Simulation summary

[DFT (r2SCAN)] Ti2MoGe6 (#21), (130) face: surface energy γ = 1.45 J/m^2